Simulation summary

Cu4Ac3Ge4 [Immm], (015) surface / r2SCAN / surface energy σ 1.06 J/m²
Al2Mo2O12As [C2/c] / PBE0 / cell volume per atom 15.5 Å³/atom
CrYb2O6 [C2/c], (310) surface, on: anion / r2SCAN / anion-site hydrogen adsorption energy ΔE_ads -2.36 eV
Hf3InN2 [P6_3/mmc] / r2SCAN / formation energy from the elements -1.37 eV per atom
Y4C7 [P2_1/c] / HSE06 / computed electronic band gap 0.27 eV
CdHfO3 (cadmium hafnate) [R-3] / r2SCAN / net magnetization 0.00 μ_B/atom
SnMgLiNaSe4 [P2_1], (110) surface / r²SCAN+rVV10 / surface energy σ 0.43 J/m²
CaSiF6 (calcium silicofluoride) [P-31c] / r²SCAN+U, scaled to measurement / photoluminescence (PL) emission energy of divalent manganese from r2SCAN with a Hubbard U correction 2.42 eV
GaZn15Mg15KTe32 [P1] / HSEsol / net magnetization 0.00 μ_B/atom
Na2CS3 [C2/c], (100) surface / r²SCAN+rVV10 / ionization energy 4.74 eV
ZrLa2Te4Se [Pnma] / r²SCAN+rVV10 / compression modulus 61 GPa
CaY6TcSi8O28 [P1] / r2SCAN / cell volume per atom 12.6 Å³/atom
CaSrRbNF2 [P3m1], (01-12) surface / r2SCAN / surface energy σ 0.41 J/m²
Ir2TiAl [I4/mmm] / r2SCAN / crystal density 13.33 g/cm3 / E_compound − E_competing phases 73 meV/atom / cohesive energy 6.64 eV per atom / Fermi-level density of states 0.58 per eV per atom
AlCu2BTe4 [I-4], (101) surface / r2SCAN / surface energy σ 0.37 J/m²
Co2Hf3Sc [Fd-3m] / BEEF-vdW / net magnetization 0.00 μ_B/atom